Computed values

Q: What does HISS give for the (11-20) surface of ordered In0.75Ga0.25P0.25As0.75 [P3m1, no. 156] (10.5 Å film)?
A: The EA is 3.79 eV.